Calculated properties

## SiO2(101) (α-cristobalite, 4.9 single silanols/nm²), reaction O-Ta(NtBu)(NEtMe)2* + H2O → O-Ta(NtBu)(NEtMe)(OH)* + HNEtMe (co-reactant's ligand exchange; following O-H* + Ta(NtBu)(NEtMe)3 → O-Ta(NtBu)(NEtMe)2* + HNEtMe; the grafted Ta is bonded to one O of the surface), 1.63 nm² cell
HSE06-D3(BJ)//r2SCAN+rVV10 results
remark: the reference surface relaxed to a lower form
computed thin-slab band gap with surface states for the starting surface: 5.08 eV
vacuum-aligned highest occupied eigenvalue of the initial slab: -5.91 eV
energy of the slab's lowest unoccupied state relative to the vacuum level before reaction: -0.83 eV
computed band gap of the thin slab at the transition state (surface states included): 5.04 eV
computed gap between the highest occupied and lowest unoccupied levels of the reacted thin slab (surface states included, any gaseous product removed): 4.64 eV
slab HOMO energy vs. vacuum after reaction (any gas-phase product removed): -5.99 eV